Task: estimate the CCSD(T)//ωB97X-D3(BJ) result for the gas-phase ion-pair dissociation e⁻ + SiF<sub>3</sub>I → SiF<sub>3</sub>⁺ + I⁻ + e⁻ (remark: not checked against measurements).
Answer: 0 K thermochemical limit for the reaction 9.50 eV

Task: estimate the PBE0-D3(BJ)//ωB97X-D3(BJ) result for the gas-phase dissociative ionization e⁻ + Ru(CO)3(PF3) → Ru(CO)2(PF3) + CO⁺ + 2 e⁻ (remark: not checked against measurements).
Answer: 0 K thermochemical limit for the reaction 15.87 eV

Task: estimate the r²SCAN-D4//ωB97X-D3(BJ) result for the gas-phase dissociative ionization e⁻ + BBr3(py) → BBr2(py) + Br⁺ + 2 e⁻ (py: pyridine) (remark: not checked against measurements).
Answer: 0 K thermochemical limit for the reaction 14.65 eV

Q: What does r²SCAN-D4//ωB97X-D3(BJ) give for ion-pair dissociation of gaseous PtBr into Pt⁺ and Br⁻ by electron impact (remark: not checked against measurements)?
A: The 0 K thermochemical limit for the reaction is 8.84 eV.